Simulation summary

CoOF in #92, parallel spins
functional: PBEsol
magnetic moment: 0.7 Bohr magnetons per atom

MnIrO4 (manganese iridium oxide) in #10, biaxially strained by +1% in the (100) plane
functional: r²SCAN+rVV10
remark: doubtful
magnetic moment: 0.3 Bohr magnetons per atom

Mn2GeBr6 in #162
functional: HSE06
magnetic moment: 1.1 Bohr magnetons per atom

intermetallic LiTiCoSn in #216, in the LiTiRhSn lattice
functional: LDA
magnetic moment: 0.0 Bohr magnetons per atom

FeIn2SnO6 (iron indium tin oxide) in #148, ferromagnetic (10-11) sheets with alternating magnetization
functional: r2SCAN
magnetic moment: 0.0 Bohr magnetons per atom

CdFeC2O6 in #148
functional: PBEsol
magnetic moment: 0.4 Bohr magnetons per atom

FeSbO4 in #109, biaxially strained by -1.2% in the (001) plane
functional: r²SCAN+rVV10
magnetic moment: 0.0 Bohr magnetons per atom

intermetallic Co3CuMg2 in #156, under an applied pressure of 4.5 GPa
functional: GAM
magnetic moment: 0.8 Bohr magnetons per atom

TiNbAu8Ag2 in P4/mmm
functional: PBEsol
magnetic moment: 0.0 Bohr magnetons per atom

Ir4Co4Si3Ge in #6
functional: r2SCAN
magnetic moment: 0.4 Bohr magnetons per atom

HgVF6 (mercury vanadium fluoride) in #148
functional: LDA
magnetic moment: 0.1 Bohr magnetons per atom

Sr2Cu2Cr2TeS5 in #6, in the Ba2Cu2Cr2TeS5 lattice
functional: SCAN+rVV10
magnetic moment: 0.5 Bohr magnetons per atom

intermetallic Cr3Al4 in #139
functional: SCAN+rVV10
magnetic moment: 0.3 Bohr magnetons per atom

intermetallic Ni2CoSn in #216
functional: MS1
magnetic moment: 0.5 Bohr magnetons per atom

MgVO3 in Cmcm, +2.4% biaxial strain in the (100) plane, other dimensions held
functional: TASK
magnetic moment: 0.2 Bohr magnetons per atom

Au3CoSn3 in R-3
functional: HSE06
magnetic moment: 0.3 Bohr magnetons per atom

intermetallic Fe3Ni in #65
functional: WC
magnetic moment: 2.0 Bohr magnetons per atom

SnV2S5Te in #156, biaxially strained by +0.5% in the (0001) plane
functional: rev-vdW-DF2
magnetic moment: 0.1 Bohr magnetons per atom

MgCd2Ni2O5 in Cm
functional: LDA
magnetic moment: 0.1 Bohr magnetons per atom

intermetallic FeCoAl2 in #123
functional: HLE17
remark: doubtful
magnetic moment: 0.2 Bohr magnetons per atom

intermetallic IrNiCoCu in #156
functional: PBEsol
magnetic moment: 0.7 Bohr magnetons per atom

Ba3MgFe2O9 (barium magnesium iron oxide) in #164
functional: PBEsol
magnetic moment: 0.0 Bohr magnetons per atom

intermetallic Ta2W2Co in #139
functional: r2SCAN
remark: not the ground state
magnetic moment: 0.4 Bohr magnetons per atom

Pd6CoPtNi4 in Amm2
functional: PBEsol
magnetic moment: 0.6 Bohr magnetons per atom

intermetallic Pd3Fe7 in #12, ferromagnetic (010) sheets with alternating magnetization
functional: HSEsol
magnetic moment: 0.0 Bohr magnetons per atom

rutile VO2, +1.5% [110]/[001] shear strain
functional: r2SCAN
magnetic moment: 0.3 Bohr magnetons per atom

intermetallic Ba2Mg4CoPt in #38, ordered Amm2 structure with 44% unlike-atom pairs
functional: HSE06
magnetic moment: 0.2 Bohr magnetons per atom

CoCrRhSe4 in Cm, spins parallel
functional: r2SCAN
magnetic moment: 0.6 Bohr magnetons per atom

CuMoO4-III in #2, biaxially strained by -1% in the (001) plane
functional: AM05
magnetic moment: 0.0 Bohr magnetons per atom

MnHgF2 (manganese mercury fluoride) in #12
functional: HSE06
magnetic moment: 0.0 Bohr magnetons per atom

MgNi2O4 (magnesium nickel oxide) in #63, in the MgTi2O4 lattice
functional: r2SCAN
magnetic moment: 0.3 Bohr magnetons per atom

intermetallic Co2Pt6Ni in #69
functional: PBEsol
magnetic moment: 0.8 Bohr magnetons per atom